crystal & system & theory & remark & result \\
\hline
monoclinic HfO$_2$(001) fluorinated with 7.6 bridging F/nm² & recoil ejection of Hf from the surface, kick 25° from the outward normal at a random open azimuth to the Hf atom, which has 4 Hf-O and 2 Hf-F bonds to the surface and lies 1.13 Å below the highest atom, 1.06 nm² cell at 0 K, one trajectory after a recoil of 30.67 eV, the departing fragment being the kicked atoms with any ligands that hung on them, less any that have broken away & r²SCAN molecular dynamics & may be off, as the trajectory didn't conserve energy well & rise of the departing fragment (at 93.23 fs) 3.51 Å; rise of the departing fragment (at 114.64 fs) 4.02 Å; rise of the departing fragment (at 135.53 fs) 4.52 Å; rise of the departing fragment (at 160.53 fs) 5.01 Å; rise of the departing fragment (at 192.58 fs) 5.51 Å; rise of the departing fragment (at 231.05 fs) 6.00 Å \\
O-modified Al(110) (1.1 O nm⁻² added to the bare surface) & recoil ejection of AlO from the surface, 6.105 eV outward recoil normal to the surface applied to all of AlO including shared ligands, one trajectory, 6 Al-Al and 2 O-Al bonds to the surface, Al 0.43 Å below the highest atom, A = 0.90 nm², T = 0 K, fragment tracked as kicked atoms plus retained ligands, lost pieces excluded & r²SCAN molecular dynamics & - & rise of the departing fragment (at 9.97 fs) 0.51 Å; rise of the departing fragment (at 20.9 fs) 1.00 Å; rise of the departing fragment (at 34.32 fs) 1.52 Å; rise of the departing fragment (at 50.14 fs) 2.03 Å; rise of the departing fragment (at 64.28 fs) 2.53 Å; rise of the departing fragment (at 80.74 fs) 3.02 Å \\
TiN(100) slab, bare before N was replaced by 3 Cl at 1.4 per nm² & recoil ejection of TiCl from the surface, outward-normal kick to the whole TiCl group incl. shared ligands, 4 Ti-N and 3 Cl-Ti bonds to the surface, Ti 2.53 Å below the highest atom, 0.71 nm² cell, 0 K, one trajectory, 9.946 eV recoil, departing fragment = kicked atoms plus ligands that stayed on them, minus any that broke away & r²SCAN molecular dynamics & - & rise of the departing fragment (at 12.54 fs) 0.58 Å; rise of the departing fragment (at 22.66 fs) 1.02 Å; rise of the departing fragment (at 36.06 fs) 1.55 Å; rise of the departing fragment (at 51.05 fs) 2.07 Å; rise of the departing fragment (at 66.98 fs) 2.57 Å; rise of the departing fragment (at 83.24 fs) 3.05 Å \\
clean Si(100)-p(2×2) buckled-dimer surface after addition of 8.5 Br atoms per nm² & recoil ejection of Br from the surface, kick along the outward normal to the Br atom, which has 1 Br-Si bond to the surface and is outermost, 1.18 nm² cell at 0 K, one trajectory after a recoil of 3.668 eV, the departing fragment being the kicked atoms with any ligands that hung on them, less any that have broken away & r²SCAN molecular dynamics & - & rise of the departing fragment (at 17.47 fs) 0.51 Å; rise of the departing fragment (at 38.66 fs) 1.03 Å; rise of the departing fragment (at 66.48 fs) 1.54 Å; rise of the departing fragment (at 126.1 fs) 2.00 Å; rise of the departing fragment (at 233.42 fs) 2.54 Å; rise of the departing fragment (at 281.12 fs) 3.02 Å \\
2×1-reconstructed Si$_{0.5}$Ge$_{0.5}$(100) with one H on each dimer atom, modified by H-to-F replacement at 6.5 per nm² & recoil ejection of Si from the surface, kick along the outward normal to the Si atom and not to its ligands, which has 3 Si-F and 1 Si-Ge bonds to the surface or its ligands and lies 0.98 Å below the highest atom, 1.22 nm² cell at 0 K, one trajectory after a recoil of 5.487 eV, the departing fragment being the kicked atoms with any ligands that hung on them, less any that have broken away & r²SCAN molecular dynamics & - & rise of the departing fragment (at 29.43 fs) 0.54 Å; rise of the departing fragment (at 58.85 fs) 1.01 Å \\